At the DFT-r2SCAN level, Cs$_2$NiBrCl$_5$ in I4mm, no. 107 (-1.2% biaxial strain in the (001) plane) shows an energy relative to the unstrained cell of 0.837 meV/atom and a mean in-plane stress, positive in tension of -0.266 GPa.

At the rev-vdW-DF2 level, Ge$_2$MnTe$_4$ in R-3m, no. 166 (+1.5% biaxial strain in the (0001) plane) (remark: doubtful) shows an energy relative to the unstrained cell of 2.623 meV/atom.

At the r2SCAN+rVV10 level, GeBiSbTe4 in Cm (-3.6% biaxial strain in the (100) plane) shows an energy relative to the unstrained cell of 22.54 meV/atom and a mean in-plane stress, positive in tension of -3.205 GPa.

At the MACE-MPA-0 (machine-learned potential) level, MoCo$_2$NiSi$_5$ in Cm, no. 8 (+1% uniaxial strain along [001]) shows an energy relative to the unstrained cell of 0.626 meV/atom and a uniaxial stress, positive in tension of 1.469 GPa.

According to OFR2, Hf$_3$Zr$_3$PdSb$_2$ in P-62m, no. 189 (+1.5% biaxial strain in the (0001) plane) (remark: doubtful) has an energy relative to the unstrained cell of 6.657 meV/atom.

At the DFT-PBEsol level, In$_2$Ti$_2$O$_7$ in C2/m, no. 12 (-2% biaxial strain in the (001) plane) shows an energy relative to the unstrained cell of 7.507 meV/atom and a mean in-plane stress, positive in tension of -4.302 GPa.

At the PET-OMat-S (machine-learned potential) level, actinium(III) oxide in P-3m1, no. 164 (-1% biaxial strain in the (0001) plane) shows an energy relative to the unstrained cell of 2.394 meV/atom and a mean in-plane stress, positive in tension of -2.100 GPa.

According to MACE-MPA-0 (machine-learned potential), B19 TiPt in Pmma (+1.5% uniaxial strain along [010]) has an energy relative to the unstrained cell of 2.588 meV/atom and a uniaxial stress, positive in tension of 3.412 GPa.

According to PET-OMat-S (machine-learned potential), WIrCo$_2$ in Cmcm, no. 63 (+1.6% biaxial strain in the (010) plane, other dimensions held) has an energy relative to the unstrained cell of 12.72 meV/atom and a mean in-plane stress, positive in tension of 9.646 GPa.

At the DFT-r2SCAN level, TaV$_2$Rh$_3$Ni$_6$ in C2/m, no. 12 (+3% biaxial strain in the (100) plane) (remark: doubtful) shows an energy relative to the unstrained cell of 30.47 meV/atom.

At the DFT-PBEsol level, Na$_4$TeO$_5$ in I4, no. 79 (+1% biaxial strain in the (110) plane, other dimensions held) shows an energy relative to the unstrained cell of 0.840 meV/atom and a mean in-plane stress, positive in tension of 1.018 GPa.

According to DFT-PBEsol, InGa3Al4N2P6 in Cm (+1.2% shear strain between [100] and [010]) has an energy relative to the unstrained cell of 0.287 meV/atom and a shear stress of 0.413 GPa.

At the PET-MAD-S 1.6 (machine-learned potential) level, tetragonal yttrium dicarbide (+1.8% shear strain between [100] and [001]) shows an energy relative to the unstrained cell of 0.119 meV/atom and a shear stress of 0.199 GPa.

At the PET-OMAD-S (machine-learned potential) level, Ca2Ga2O5 in Ima2 (+2.4% uniaxial strain along [010], other dimensions held) shows an energy relative to the unstrained cell of 4.926 meV/atom and a uniaxial stress, positive in tension of 5.367 GPa.

At the MACE-MPA-0 (machine-learned potential) level, MnFe$_2$Co$_4$Pt$_2$ in P3m1, no. 156 (-1% biaxial strain in the (0001) plane) shows an energy relative to the unstrained cell of 2.775 meV/atom and a mean in-plane stress, positive in tension of -3.580 GPa.

At the DFT-PBEsol level, a 2D sheet of zirconium silicon telluride (+3% uniaxial strain along a shortest lattice vector) (remark: doubtful) shows an energy relative to the unstrained cell of 10.04 meV/atom.

At the PET-OMat-S (machine-learned potential) level, Co3Ga2In2 in R-3m (-1.5% biaxial strain in the (10-10) plane) shows an energy relative to the unstrained cell of 3.957 meV/atom and a mean in-plane stress, positive in tension of -2.655 GPa.

At the PET-OMat-S (machine-learned potential) level, Co3Ni2 in P4/mmm (+1.5% biaxial strain in the (110) plane) shows an energy relative to the unstrained cell of 3.157 meV/atom and a mean in-plane stress, positive in tension of 2.960 GPa.

At the PET-OMAD-S (machine-learned potential) level, LuPdAl in Pnma, no. 62 (+1.5% uniaxial strain along [001]) shows an energy relative to the unstrained cell of 1.316 meV/atom and a uniaxial stress, positive in tension of 1.491 GPa.

According to PET-MAD-S 1.6 (machine-learned potential), Pt2Al in Pnma (-1.2% biaxial strain in the (010) plane) has an energy relative to the unstrained cell of 3.054 meV/atom and a mean in-plane stress, positive in tension of -2.850 GPa.

According to bond-order (force field), Cd4Te3Se in P-43m (+0.8% biaxial strain in the (001) plane) has an energy relative to the unstrained cell of 0.693 meV/atom and a mean in-plane stress, positive in tension of 0.431 GPa.

According to DFT-r2SCAN, B1 yttrium mononitride (+1.12% shear strain between [001] and [110]) has an energy relative to the unstrained cell of 0.755 meV/atom and a shear stress of 1.474 GPa.

According to MACE-MPA-0+D3(BJ) (machine-learned potential), orthorhombic CZGS (+1.6% uniaxial strain along [010]) has an energy relative to the unstrained cell of 1.199 meV/atom and a uniaxial stress, positive in tension of 1.316 GPa.

At the DFT-PBEsol level, LaYO3 in Imma (-2% biaxial strain in the (100) plane) shows an energy relative to the unstrained cell of 11.09 meV/atom and a mean in-plane stress, positive in tension of -5.819 GPa.

According to DFT-PBEsol, Ge$_4$SPoTe$_2$ in Fmm2, no. 42 (+2.4% biaxial strain in the (001) plane, other dimensions held) has an energy relative to the unstrained cell of 10.17 meV/atom and a mean in-plane stress, positive in tension of 2.589 GPa.

At the EAM (force field) level, FeCoPtNi in P2/m, no. 10 (+2% biaxial strain in the (100) plane) shows an energy relative to the unstrained cell of 9.199 meV/atom and a mean in-plane stress, positive in tension of 6.055 GPa.

According to DFT-PBEsol, KH$_2$PO$_3$S in Cm, no. 8 (+1% biaxial strain in the (001) plane) has an energy relative to the unstrained cell of 0.422 meV/atom and a mean in-plane stress, positive in tension of 0.748 GPa.

According to LAK, wolframite indium tantalate in P2/c, no. 13 (-1% uniaxial strain along [100]) has an energy relative to the unstrained cell of 0.668 meV/atom and a uniaxial stress, positive in tension of -1.558 GPa.

According to DFT-r2SCAN, orthorhombic-I ZrO2 in Pbca (+1.6% biaxial strain in the (001) plane, other dimensions held) (remark: doubtful) has an energy relative to the unstrained cell of 8.468 meV/atom.

At the DFT-PBEsol level, ferroelectric LiTaO3 in R3c (+2% uniaxial strain along [1-100]) shows an energy relative to the unstrained cell of 2.353 meV/atom and a uniaxial stress, positive in tension of 3.929 GPa.

According to SevenNet-l3i5+D3(BJ) (machine-learned potential), nevskite (bismuth monoselenide) (-1.5% uniaxial strain along [1-100]) has an energy relative to the unstrained cell of 0.622 meV/atom and a uniaxial stress, positive in tension of -0.443 GPa.

At the PET-OMAD-S (machine-learned potential) level, chalcopyrite cadmium silicon arsenide (-1% uniaxial strain along [001]) shows an energy relative to the unstrained cell of 0.360 meV/atom and a uniaxial stress, positive in tension of -0.492 GPa.